DFT results

Formula, Symmetry, System, Theory, Result
Tl4OTe, "P21/m, No. 11", -, hybrid DFT (HSE06), theoretical energy band gap 0.2 eV
GaPt2Mg2, "Immm, No. 71", (001) face, the study of adsorption in BEEF-vdW (on RPBE's structures), standard deviation of the hydrogen adsorption energy over the BEEF-vdW ensemble 0.10 eV; Bayesian error estimate for the CO adsorption energy (BEEF-vdW) 0.11 eV; BEEF-vdW error estimate for the adsorption energy of H relative to that of CO 0.17 eV
Ce2Ni5B4, C2/m, "(001) surface, no spin", RPBE, electron work function 2.7 eV
In8AgAs7S32, "P1, No. 1", -, r²SCAN+rVV10, B0 21 GPa
CsAsSe2, "P21/c, No. 14", (11-1) face, r²SCAN+rVV10, surface energy 0.3 J/m^2
Sn2O3, "P21/c, No. 14", -, r²SCAN+rVV10, E_f -1.7 eV/atom
KAu2Bi4, P42/mnm, -, r²SCAN+rVV10, atomic volume 29 A^3/atom
RhLa4Te3, "P2/c, No. 13", -, r²SCAN+rVV10, B0 52 GPa